First-principles data

Calculations on a single I atom adsorbed on a suspended 2H-WSe$_2$ monolayer with HSE06 (remark: such sites, shapes and spins missed their lab check) yield a height of the I atom above the sheet's outer atomic plane (charge 0) of 2.98 Å, a Bader charge of the I atom (charge 0) of -0.20 e, a net spin moment (charge -1) of 0.0 μB, a distance from the I atom to its nearest neighbour, Se (charge -1) of 3.55 Å, a height of the I atom above the sheet's outer atomic plane (charge -1) of 3.02 Å and a Bader charge of the I atom (charge -1) of -0.71 e.